Task: estimate the r2SCAN result for an O atom (bonded to 1 In, 2 Ga and 1 Zn; 3.14 Å from the defect) at an O vacancy (charge 0; the missing O was bonded to 1 In, 1 Ga and 1 Zn; nearest metals Zn at 1.7 Å, Ga at 1.7 Å, In at 2.5 Å, Ga at 2.6 Å and In at 2.9 Å) in glassy InGaZnO4 (remark: not checked against measurements; a learned potential made the glass; includes a lasting rearrangement of the glass; with the core hole its sign may differ).
Answer: O 1s binding energy shift in the initial-state approximation, relative to the O mean in the pristine film -0.28 eV and initial-state O 1s core-level binding energy shift relative to the same atom in the defect-free structure -0.22 eV